Calculated properties

Re diffusion along the [1-210] symmetric tilt boundary with a (10-11) boundary plane in hcp Ru was studied in RPBE (remark: the same calculation in r2SCAN missed its lab check), where its Arrhenius activation energy for diffusion along [1-210], including any point-defect formation term equals 3.69 eV, its Arrhenius activation energy for diffusion along [10-1-2], including any point-defect formation term equals 4.26 eV, its activation energy in the easiest direction minus the bulk value equals -1.26 eV and its Qgb − Qv + E_seg (minimum over directions, E_seg < 0 for segregation) equals -1.32 eV.
Within r2SCAN+rVV10, an isolated slab with 6 metal-atom layers built from bulk P21/c ZrO2 in the (-111) orientation (bare, doped with 2 Sm for Zr and 1 O vacancy per 44 Å² cell, dopants in the outermost cation layer) (remark: not checked against measurements) is found to have an avg. effective CN of Sm of 5.45, an average length of the bonds formed by samarium of 2.304 Å, a ⟨q_Bader⟩ of Sm of 2.13 e, a shortest interatomic distance d(Sm–Sm) of 3.56 Å, a minimum Sm–oxygen vacancy separation of 2.09 Å and a mean bond-vector change far from the dopant atoms of 0.01 Å.